DFT results

According to PBE+D3(BJ), InTlNSb (P3m1) (remark: doubtful) has an average electron speed at the Fermi level of 5.876 10⁵ m/s.

According to LDA, Ti2HfMoC4 (C2/m) has a calculated band gap of 0.00 eV.

At the LDA level, CdB4Ge (Pmmm) (on the lattice of CdB4Si) shows a mean density of states in a window of roughly ±0.2 eV centred on E_F of 0.213 states/eV per atom.

According to PBEsol, the lithium gallium vanadium oxide Li2GaVO4 (C2/m, No. 12) has an E_form of -2.14 eV per atom.

At the rVV10 level, intermetallic Ba3Al2Pb2 (Immm, No. 71) (on the lattice of Ba3Al2Sn2) shows a mean density of states in a window of roughly ±0.2 eV centred on E_F of 0.385 states/eV per atom.

At the PBE+D3(BJ) level, Tl2Ga2SSe3 (P3m1) (at 1.5 GPa) shows a cell volume per atom of 25.4 Å³ per atom.

At the PW91 level, intermetallic AuCu2Sn (Amm2, No. 38) shows a cell volume per atom of 16.8 Å³ per atom.

According to WC, intermetallic Fe4Co3Ni (Cmmm, No. 65) (-1% biaxial strain in the (001) plane) has a calculated band gap of 0.00 eV.

According to GW (G₀W₀@PBEsol), the barium zirconium lead oxide Ba2ZrPbO6 (Fm-3m, No. 225) (-3% biaxial strain in the (001) plane) has a calculated minimum vertical band gap of 3.518 eV.

According to SevenNet-0 (machine-learned potential), the cobalt nickel silicide CoNiSi4 (P4/mmm, No. 123) (+1% biaxial strain in the (001) plane) has a ΔE vs. the undeformed cell of 0.586 meV/atom and a mean in-plane stress (negative in compression) of 0.792 GPa.

At the MACE-MPA-0 (machine-learned potential) level, CaCl2-type CaBr2 (Pnnm) (-1.2% biaxial strain in the (100) plane) shows a minimum optical phonon frequency ω_min at the Γ point (imaginary modes negative) of 10.01 cm-1.

At the PBE level, the cesium potassium platinum fluoride CsKPtF6 (F-43m, No. 216) (remark: doubtful; without LO-TO splitting) shows a highest Γ-point phonon frequency of 550 cm-1.